Computed values

r²SCAN+U gives Na6Co(SO4)4·4H2O (P-1, No. 2) an electric field gradient V_zz at Co of 10.6 ×10²¹ V/m², an asymmetry parameter η of the Co EFG tensor of 0.83, a Co quadrupolar coupling magnitude of 108 MHz and a highest Co NQR frequency of 21.3 MHz.